We ran LAK on an atomically thin sheet of GeS and found that its electron effective mass m* is 0.11 mₑ. When ScGa2Al2N5 [R3m] (at 10 GPa) is calculated with DFT (PBEsol) (remark: doubtful), the electron effective mass m* is 1.52 mₑ. We ran r2SCAN meta-GGA on Sn2Si2SO7 [Cm] and found that its electron effective mass m* is 0.33 mₑ. We ran DFT (PBEsol) on ordered Ga0.5Al1.5O3 [R3] ((11-20)-plane biaxial strain: +0.75%) and found that its electron effective mass m* is 0.37 mₑ. When Ca5CdO6 [Cm] (-0.75% uniaxial strain along [100]) is calculated with DFT (PBEsol), the electron effective mass m* is 0.42 mₑ. When MgGeO2 [P4mm] (at 3 GPa) is calculated with DFT (PBE), the electron effective mass m* is 0.82 mₑ. We ran DFT (PBEsol) on HfSnSi2O8 [I-4m2] and found that its electron effective mass m* is 0.39 mₑ. When PbGe4STe4 [R3m] is calculated with r2SCAN meta-GGA, the electron effective mass m* is 0.24 mₑ. We ran DFT (PBEsol) on KPbIClBr [Pmmm] and found that its electron effective mass m* is 0.15 mₑ. We ran MS2 on TiGeSi2O8 [Imm2] (cell parameters taken from SnGeSi2O8) and found that its electron effective mass m* is 1.39 mₑ. We ran DFT-LDA on Cd3S2Se [Cm] (-2.25% biaxial (100) strain at constant perpendicular cell length) and found that its electron effective mass m* is 0.09 mₑ. We ran optB88-vdW on Ga2SeS [P-6m2] (+2% uniaxial strain along [1-100], other dimensions held) and found that its electron effective mass m* is 0.14 mₑ. When Zn4S3Se [P3m1] (+1% uniaxial strain along [11-20]) is calculated with DFT (PBEsol), the electron effective mass m* is 0.15 mₑ. When W4S7Se [Pm] is calculated with DFT (PBE) (remark: doubtful), the electron effective mass m* is 0.62 mₑ. When GaAl2InO6 [R3] ([1-100], [0001] shear strain component = +1.5%) is calculated with DFT (PBEsol) (remark: doubtful: the differences between the cells may be largely numerical noise or rounding), the electron effective mass m* is 0.29 mₑ. When ScAuTi2O6 [I-42m] is calculated with r2SCAN meta-GGA, the electron effective mass m* is 0.55 mₑ. When GaS [P6_3mc] ([1-100], [11-20] shear strain component = +3.38%) is calculated with optB88-vdW, the electron effective mass m* is 0.44 mₑ. When Mg5ZnO6 [C2/m] (-2.4% strain applied along the [100] axis) is calculated with DFT-LDA, the electron effective mass m* is 0.34 mₑ. We ran r2SCAN meta-GGA on ordered Sn0.5Si0.5Se2 [C2] and found that its electron effective mass m* is 0.46 mₑ. When HfSi2O6 [C222] (at 12 GPa) is calculated with DFT (PBE), the electron effective mass m* is 0.64 mₑ. When GaTaCl8 [P2] is calculated with PBE+D3(BJ) (remark: doubtful), the electron effective mass m* is 4.16 mₑ. When Cs5NaSe3 [P-62m] is calculated with DFT (PBE), the electron effective mass m* is 0.31 mₑ. We ran DFT (PBE) on Al3AsSb2 [I-4m2] and found that its electron effective mass m* is 0.11 mₑ. When ordered WS1.5Te0.5 [Pmc2_1] (uniaxial strain ∥ [100]: -3.6%, transverse dimensions constant) is calculated with PBE+D3(BJ) (remark: doubtful), the electron effective mass m* is 0.45 mₑ. When Ge4STeSe2 [Pm] (-0.5% biaxial strain in the (001) plane) is calculated with DFT (PBE) (remark: doubtful), the electron effective mass m* is 0.24 mₑ. When SnSeS [P1] (+1% biaxial (001) strain at constant perpendicular cell length) is calculated with DFT-LDA, the electron effective mass m* is 0.28 mₑ. When ScBi2FeO6 [R3] (+3% biaxial (0001) strain at constant perpendicular cell length) is calculated with DFT (PBEsol) (remark: doubtful), the electron effective mass m* is 3.50 mₑ. When an atomically thin sheet of CdPbO2 (ε_biax = -2% in plane) is calculated with DFT (PBEsol), the electron effective mass m* is 0.80 mₑ. We ran r2SCAN meta-GGA on Ga6PAs5 [P3m1] (cell parameters taken from Al6PAs5) and found that its electron effective mass m* is 0.07 mₑ. We ran revPBE on Ba2AlTaO6 [P4/mmm] and found that its electron effective mass m* is 0.41 mₑ. When Ge2N2O [Cc] (-0.5% uniaxial strain along [010]) is calculated with WC, the electron effective mass m* is 0.33 mₑ. When In2ScAlN4 [Cm] (cell parameters taken from In2GaAlN4) is calculated with LAK, the electron effective mass m* is 0.24 mₑ.